Simulation summary

[HSE06] C14H24N2NiO15P4 (space group C2/c, #15), biaxial ε_∥ = +1%, (001) plane: calculated E_g = 4.05 eV
[HSE06] YGa3 (space group I4/mmm, #139): average DOS within approximately ±0.4 eV of the Fermi level = 0.403 states/eV per atom
[PBEsol] La6Bi3PSe2 (space group C2/m, #12): Debye temperature from elastic wave velocities = 226.4 K
[r2SCAN] Pd4Ni3Sn2 (space group C2/m, #12) (remark: doubtful: it includes the strain energy of another functional's geometry): formation energy from the elements = -0.25 eV atom⁻¹
[PBEsol] HfTi5C2 (space group Pm): ρ = 6.180 g/cc, mean nearest-neighbour (NN) spacing = 2.101 Å, a-axis lattice constant = 3.105 Å, unit cell dimension b = 4.156 Å, c = 9.200 Å, cell angle beta (conventional cell) = 90.45 degrees
[LAK] HgAlNO (space group Pmma, #51) (remark: doubtful: it includes the strain energy of another functional's geometry): formation energy from the elements = -1.13 eV atom⁻¹
[r2SCAN+SOC] FePd2Cu (space group I4/mmm, #139), ferromagnetic alignment: maximum site-projected spin moment = 3.369 Bohr magnetons, largest single-atom μ_orb (magnitude) = 0.058 Bohr magnetons
[HSE06] In5AlAs2P4 (space group P1): a-axis lattice constant = 7.195 Å, unit cell dimension b = 7.196 Å, c = 7.994 Å, ρ = 4.736 g/cc, mean nearest-neighbour (NN) spacing = 2.489 Å, minimum first-shell coordination distance d_min of As = 2.470 Å
[DD-RSH-CAM] Mg2CdHgTe4 (space group I-4, #82), biaxially strained by +3% in the (001) plane, cell otherwise fixed: calculated E_g = 1.76 eV
[evGW0@r2SCAN] Ge2SeTe, nanosheet, uniaxial strain ε_xx = +1.5%, x ∥ shortest lattice vector: calculated E_g = 1.02 eV
[HSE06+D3] LaZnGeI (space group R-3m), +2.4% biaxial strain in the (0001) plane: (0001) out-of-plane strain = -1.450 %
[vdW-DF-cx] C5H6N2O5 (space group P-1, #2): calculated lowest direct bandgap = 2.740 eV
[PBEsol] zinc antimonate (space group P-31m, #162) (remark: doubtful): directional harmonic mean hole mass ⟨1/m_h*⟩⁻¹ = 3.210 m_0
[TPSS] NbPd9Au2 (space group I4/mmm, #139): average DOS within approximately ±0.4 eV of the Fermi level = 0.912 states/eV per atom
[PBEsol] Au3Ni4Si (space group P4/mmm, #123), under 9 GPa: average volume per atom = 12.4 Å3/atom
[r2SCAN+D3(BJ)-ATM] C7H8O2Te (space group P-1, #2), under 4 GPa (remark: doubtful: the cell isn't fully relaxed): electron effective mass = 1.52 m_0
[PBEsol] Co4Ni3Pt (space group P2/m, #10): formation energy from the elements = 0.01 eV atom⁻¹
[PET-OMat-S (machine-learned potential)] HfRu6Sn (space group P4/mmm, #123): average volume per atom = 15.5 Å3/atom
[AM05] SrMg2O3 (space group Immm, #71), same cell size and shape as BaMg2O3: directional harmonic mean hole mass ⟨1/m_h*⟩⁻¹ = 0.875 m_0
[PBEsol] Sn2SiSe3S (space group Cm, #8), Cm ordering, 33% unlike pairs: calculated E_g = 0.20 eV
[r2SCAN] Na3ClBr2 (space group P-3m1, #164): C13 = 16.05 GPa, C33 = 39.25 GPa, C44 = 17.32 GPa, VRH Poisson's ratio = 0.247, longitudinal sound velocity v_l (polycrystalline) = 3.835 km s⁻¹, polycrystalline shear wave velocity = 2.223 km s⁻¹
[HSE06] IrMn (space group P4/mmm, #123), biaxial ε_∥ = +1%, (001) plane: average DOS within approximately ±0.4 eV of the Fermi level = 0.794 states/eV per atom, maximum site-projected spin moment = 3.901 Bohr magnetons
[r2SCAN] CeRhIn (space group P-62m, #189), biaxial ε_∥ = -0.75%, (0001) plane: average DOS within approximately ±0.2 eV of the Fermi level = 1.353 states/eV per atom, strain energy = 1.132 meV atom⁻¹, average in-plane normal stress (+ tensile, − compressive) = -0.774 GPa
[PBEsol] CoPdSi4 (space group R-3m): average DOS within approximately ±0.2 eV of the Fermi level = 0.180 states/eV per atom